Computed values

the reaction Al(Me-amd)I2* → Al(Me-amd)I* + I* on Al/Cu-terminated η2-CuAl(001) (axes b < c < a), Me-amd: N,N'-dimethylacetamidinate | optB88-vdW//rev-vdW-DF2 (remark: this method puts whole depositions too far uphill) | ΔrE for separately adsorbed species: -0.23 eV
hydroxylated HfO2 (monoclinic) (-111), 2.3 terminal + 2.3 bridging OH/nm^2, reaction O-H* + Mn(EtCp)2 → O-Mn(EtCp)* + EtCpH (first ligand exchange), surface supercell of 1.31 nm² | r2SCAN+rVV10 (remark: not checked against measurements; the gas's spin state is unsure) | reaction energy from separated reactants to separated products: -1.11 eV | ΔE_rxn from the separated reactants to the separated products, at the most favourable site found: -1.25 eV | reaction energy ΔE, separated reactants → adsorbed products (before desorption): -1.64 eV
amorphous Si3N4 with NH2 and NH surface densities of 4.3 and 4.3 nm⁻², etch step (*N)SiF3 + HCl(g) → *NH + SiClF3(g) (HCl breaking the last Si-N back bond; once the site has reacted with 2 HF; the site also has a dative bond to *NH2), initial d(Si–F) = 1.61, 1.61 and 1.63 Å, d(Si–N) = 1.73 and 2.15 Å at the reacting Si, 1.73 Å bond cleaved, 1.16 nm² supercell | RPBE//r2SCAN+rVV10 (remark: not checked against measurements; its edge-sharing tetrahedra may be unusually reactive; one patch of a glass that a learned potential made; one site of one small amorphous model; the surface is metastable, as it has a lower form) | reaction energy from separated reactants to separated products: -0.61 eV
(100) germanium with a 2×1 dimer reconstruction and every dimer atom singly H-terminated, etch step F2(g) → F (on a further Ge) + F (on the site's own Ge), with none of the surface's bonds parted, though Ge-Ge is stretched to 3.0 Å (the first reaction of F2 near the Ge-Ge back bond of (*Ge)2(*GeH)GeH), in-plane cell area of 1.28 nm² | r2SCAN+rVV10 (remark: not checked against measurements) | reaction energy from separated reactants to product: -4.23 eV